DFT results

We ran GGA-PBEsol on Sc2MgHf (Pmm2) and found that its calculated energy gap is 0.00 eV.

We ran r2SCAN meta-GGA on Er5NiPb3 (P6_3/mcm) (remark: 4f levels left out) and found that its calculated energy gap is 0.00 eV.

We ran HSE06 hybrid DFT on Cs2Zn3S4 (Ibam) and found that its calculated energy gap is 4.09 eV.

When KLi2Cu3As2 (R-3m) is calculated with r2SCAN meta-GGA, the calculated energy gap is 0.39 eV.

When CuMg15S16 (I4/mmm) is calculated with r2SCANh, the calculated energy gap is 1.54 eV.

We ran HSE06 hybrid DFT on CrVO4-type indium phosphate (Cmcm) and found that its calculated energy gap is 4.54 eV. In experiments on it, the band gap is 4.5 eV (orthorhombic).

We ran G0W0 with spin-orbit coupling on rhodium(III) sulfide (Pbcn) and found that its calculated energy gap is 1.00 eV. Experiment gives Rh2S3 (Pbcn) a band gap of 0.8 eV (orthorhombic, thermal gap).

When calcium orthostannate (Pbam) is calculated with HSE06 hybrid DFT, the calculated energy gap is 4.55 eV. Experiment gives it a band gap of 5.05 eV.